{"compound": "LiCuVO4", "space_group": "Imma", "method": "r2SCAN", "bulk modulus B0 [GPa]": 103}
{"compound": "CdSnSb2", "space_group": "P3m1", "method": "r2SCAN+rVV10", "bulk modulus B0 [GPa]": 42}
{"compound": "ReSeS", "space_group": "P-1", "method": "r2SCAN+rVV10", "bulk modulus B0 [GPa]": 57}
{"compound": "Li4Ni3Pd3Nb2O16", "space_group": "P1", "method": "r2SCAN+U", "bulk modulus B0 [GPa]": 111}
{"compound": "Cr6Co3NiSi2C2", "space_group": "Pmm2", "method": "r2SCAN", "bulk modulus B0 [GPa]": 159}
{"compound": "AlMoO3", "space_group": "P6_3/mmc", "method": "r2SCAN+U", "bulk modulus B0 [GPa]": 217}
{"compound": "LiYVO4", "space_group": "Pbcm", "method": "r2SCAN+U", "bulk modulus B0 [GPa]": 130}
{"compound": "CaLa2As2Te", "space_group": "P3m1", "method": "r2SCAN+rVV10", "bulk modulus B0 [GPa]": 57}
{"compound": "Zr4Mo3Mn5", "space_group": "P-6m2", "method": "r2SCAN", "bulk modulus B0 [GPa]": 115}
{"compound": "TaMn2", "space_group": "P6_3/mmc", "method": "r2SCAN", "bulk modulus B0 [GPa]": 119}
{"compound": "MgIn2Te4", "space_group": "I-42m", "method": "r2SCAN+rVV10", "bulk modulus B0 [GPa]": 29}
{"compound": "BiNbO4", "space_group": "Cc", "method": "r2SCAN", "bulk modulus B0 [GPa]": 37}
{"compound": "Fe2MoO4", "space_group": "C2/m", "method": "r2SCAN+U", "bulk modulus B0 [GPa]": 183}
{"compound": "MgV4O5", "space_group": "C2/m", "method": "r2SCAN+U", "bulk modulus B0 [GPa]": 178}
{"compound": "Sr2IrO5", "space_group": "Pna2_1", "method": "r2SCAN", "bulk modulus B0 [GPa]": 99}
{"compound": "CuV8O20", "space_group": "P2/m", "method": "r2SCAN", "bulk modulus B0 [GPa]": 73}